Simulation summary

We ran r2SCAN+rVV10//rev-vdW-DF2 on Ru(Me-amd)2(CO)2 adsorbed on Ru(0001) precovered with 5.0 O per nm² (1.59 nm² cell, Me-amd: N,N'-dimethylacetamidinate) (remark: the same calculation in rev-vdW-DF2 missed its lab check on clean surfaces) and found that its adsorption energy ΔE_ads (exothermic negative) is -4.55 eV and its change in adsorbate binding energy from the clean surface (positive = weakened, negative = strengthened) is 0.98 eV.
When CO on C-precovered Mo(110) (11.6 C/nm²) (slab area 1.12 × 10⁻¹⁴ cm² per cell) is calculated with RPBE//rev-vdW-DF2 (remark: the same calculation in rev-vdW-DF2 missed its lab check on clean surfaces; the surface itself rearranges; the layer rearranges into a lower form than its reference; the search may have missed a lower arrangement of the layer; may include a further rebuilding of the surface), the adsorption energy ΔE_ads (exothermic negative) is -1.29 eV and the change in adsorbate binding energy from the clean surface (positive = weakened, negative = strengthened) is 0.16 eV.
We ran RPBE//rev-vdW-DF2 on Ir(C2H4)2(2,4-pentanedionate) adsorbed on Ir(211) with a precoverage of 5.5 H per nm² (1.82 nm² cell, acac: acetylacetonate) (remark: the same calculation in rev-vdW-DF2 missed its lab check on clean surfaces) and found that its adsorption energy ΔE_ads (exothermic negative) is 0.55 eV.